Formula; Symmetry; Method; Remark; Result; experiment
ordered In0.5Al0.5Sb; No. 160; HSE06 hybrid DFT; -; "lattice thermal conductivity along the a axis at room temperature from the Boltzmann transport equation with HSE06 20.68 W/m-K; lattice thermal conductivity along the b axis at room temperature from the Boltzmann transport equation with HSE06 20.68 W/m-K; κL along c at room temperature (HSE06, phonon BTE) 14.73 W/m-K; cutoff MFP giving half of the total lattice thermal conductivity at room temperature by the BTE with the HSE06 hybrid functional 165.3 nm; HSE06-BTE average κ_lat at room temperature with no isotope scattering 18.91 W/m-K; proportion of heat-carrying phonon scattering due to 4-phonon interactions at room temperature (Peierls-Boltzmann equation, HSE06 hybrid functional) 15.7 %"; -
brownmillerite-type dicalcium aluminate; -; HSE06 hybrid DFT; -; "lattice thermal conductivity along the a axis at room temperature from the Boltzmann transport equation with HSE06 4.26 W/m-K; lattice thermal conductivity along the b axis at room temperature from the Boltzmann transport equation with HSE06 4.89 W/m-K; κL along c at room temperature (HSE06, phonon BTE) 5.62 W/m-K; cutoff MFP giving half of the total lattice thermal conductivity at room temperature by the BTE with the HSE06 hybrid functional 27.4 nm; HSE06-BTE average κ_lat at room temperature with no isotope scattering 4.93 W/m-K; proportion of heat-carrying phonon scattering due to 4-phonon interactions at room temperature (Peierls-Boltzmann equation, HSE06 hybrid functional) 14.6 %"; -
periclase (magnesia); -; HSE06 hybrid DFT; -; "lattice thermal conductivity along the a axis at room temperature from the Boltzmann transport equation with HSE06 54.28 W/m-K; lattice thermal conductivity along the b axis at room temperature from the Boltzmann transport equation with HSE06 54.28 W/m-K; κL along c at room temperature (HSE06, phonon BTE) 54.28 W/m-K; cutoff MFP giving half of the total lattice thermal conductivity at room temperature by the BTE with the HSE06 hybrid functional 43.2 nm; HSE06-BTE average κ_lat at room temperature with no isotope scattering 60.97 W/m-K; proportion of heat-carrying phonon scattering due to 4-phonon interactions at room temperature (Peierls-Boltzmann equation, HSE06 hybrid functional) 10.5 %"; thermal conductivity = 42 W/(m K) (ceramic, 293 K, commercial material), thermal conductivity = 36 W/(m K) (filler material)
CaLu2O4; No. 62; HSE06 hybrid DFT; -; "lattice thermal conductivity along the a axis at room temperature from the Boltzmann transport equation with HSE06 1.83 W/m-K; lattice thermal conductivity along the b axis at room temperature from the Boltzmann transport equation with HSE06 4.44 W/m-K; κL along c at room temperature (HSE06, phonon BTE) 1.72 W/m-K; cutoff MFP giving half of the total lattice thermal conductivity at room temperature by the BTE with the HSE06 hybrid functional 9.1 nm; HSE06-BTE average κ_lat at room temperature with no isotope scattering 2.67 W/m-K; proportion of heat-carrying phonon scattering due to 4-phonon interactions at room temperature (Peierls-Boltzmann equation, HSE06 hybrid functional) 15.0 %"; -
AlSiS; R-3m; HSE06+D3; -; "lattice thermal conductivity along the a axis at room temperature from the Boltzmann transport equation with HSE06 40.57 W/m-K; lattice thermal conductivity along the b axis at room temperature from the Boltzmann transport equation with HSE06 40.57 W/m-K; κL along c at room temperature (HSE06, phonon BTE) 4.57 W/m-K; proportion of heat-carrying phonon scattering due to 4-phonon interactions at room temperature (Peierls-Boltzmann equation, HSE06 hybrid functional) 7.3 %; HSE06 BTE lattice thermal conductivity κL in the best-conducting direction at room temperature 40.57 W/m-K; cutoff MFP giving half of the total lattice thermal conductivity at room temperature by the BTE with the HSE06 hybrid functional 79.0 nm"; -
ThSn2O6; No. 12; HSE06 hybrid DFT; -; "lattice thermal conductivity along the a axis at room temperature from the Boltzmann transport equation with HSE06 7.48 W/m-K; lattice thermal conductivity along the b axis at room temperature from the Boltzmann transport equation with HSE06 11.27 W/m-K; κL along c at room temperature (HSE06, phonon BTE) 8.20 W/m-K; cutoff MFP giving half of the total lattice thermal conductivity at room temperature by the BTE with the HSE06 hybrid functional 76.4 nm; HSE06-BTE average κ_lat at room temperature with no isotope scattering 9.19 W/m-K; proportion of heat-carrying phonon scattering due to 4-phonon interactions at room temperature (Peierls-Boltzmann equation, HSE06 hybrid functional) 8.7 %"; -
wolframite-type MnMoO4; P2/c; HSE06 hybrid DFT; without scattering by spins; "lattice thermal conductivity along the a axis at room temperature from the Boltzmann transport equation with HSE06 3.03 W/m-K; lattice thermal conductivity along the b axis at room temperature from the Boltzmann transport equation with HSE06 1.56 W/m-K; κL along c at room temperature (HSE06, phonon BTE) 4.71 W/m-K; HSE06-BTE average κ_lat at room temperature with no isotope scattering 3.11 W/m-K; HSE06 BTE lattice thermal conductivity κL in the best-conducting direction at room temperature 4.76 W/m-K"; -
Cu2BeSnTe4; No. 82; HSE06 hybrid DFT; -; "lattice thermal conductivity along the a axis at room temperature from the Boltzmann transport equation with HSE06 8.33 W/m-K; lattice thermal conductivity along the b axis at room temperature from the Boltzmann transport equation with HSE06 8.33 W/m-K; κL along c at room temperature (HSE06, phonon BTE) 7.63 W/m-K; cutoff MFP giving half of the total lattice thermal conductivity at room temperature by the BTE with the HSE06 hybrid functional 140.8 nm; HSE06-BTE average κ_lat at room temperature with no isotope scattering 8.26 W/m-K; proportion of heat-carrying phonon scattering due to 4-phonon interactions at room temperature (Peierls-Boltzmann equation, HSE06 hybrid functional) 13.0 %"; -
MgBeSe2; No. 122; HSE06 hybrid DFT; -; "lattice thermal conductivity along the a axis at room temperature from the Boltzmann transport equation with HSE06 20.08 W/m-K; lattice thermal conductivity along the b axis at room temperature from the Boltzmann transport equation with HSE06 20.08 W/m-K; κL along c at room temperature (HSE06, phonon BTE) 17.30 W/m-K; cutoff MFP giving half of the total lattice thermal conductivity at room temperature by the BTE with the HSE06 hybrid functional 123.1 nm; HSE06-BTE average κ_lat at room temperature with no isotope scattering 21.10 W/m-K; proportion of heat-carrying phonon scattering due to 4-phonon interactions at room temperature (Peierls-Boltzmann equation, HSE06 hybrid functional) 7.0 %"; -
Au3SnAs7; No. 11; HSE06 hybrid DFT; "without scattering by electrons; metallic, and in good metals electrons carry most of the heat; the lattice part leaves out scattering by electrons, so may be too high"; "lattice thermal conductivity along the a axis at room temperature from the Boltzmann transport equation with HSE06 1.65 W/m-K; lattice thermal conductivity along the b axis at room temperature from the Boltzmann transport equation with HSE06 1.37 W/m-K; κL along c at room temperature (HSE06, phonon BTE) 1.63 W/m-K; HSE06-BTE average κ_lat at room temperature with no isotope scattering 1.56 W/m-K; HSE06 BTE lattice thermal conductivity κL in the best-conducting direction at room temperature 1.69 W/m-K"; -
AgZnGaSe3; No. 8; HSE06 hybrid DFT; -; "lattice thermal conductivity along the a axis at room temperature from the Boltzmann transport equation with HSE06 2.59 W/m-K; lattice thermal conductivity along the b axis at room temperature from the Boltzmann transport equation with HSE06 3.26 W/m-K; κL along c at room temperature (HSE06, phonon BTE) 2.70 W/m-K; cutoff MFP giving half of the total lattice thermal conductivity at room temperature by the BTE with the HSE06 hybrid functional 116.2 nm; HSE06-BTE average κ_lat at room temperature with no isotope scattering 2.87 W/m-K; proportion of heat-carrying phonon scattering due to 4-phonon interactions at room temperature (Peierls-Boltzmann equation, HSE06 hybrid functional) 24.7 %"; -
HfV2O6; No. 12; HSE06 hybrid DFT; without scattering by spins; "lattice thermal conductivity along the a axis at room temperature from the Boltzmann transport equation with HSE06 6.52 W/m-K; lattice thermal conductivity along the b axis at room temperature from the Boltzmann transport equation with HSE06 10.12 W/m-K; κL along c at room temperature (HSE06, phonon BTE) 7.62 W/m-K; HSE06-BTE average κ_lat at room temperature with no isotope scattering 8.03 W/m-K; HSE06 BTE lattice thermal conductivity κL in the best-conducting direction at room temperature 10.12 W/m-K"; -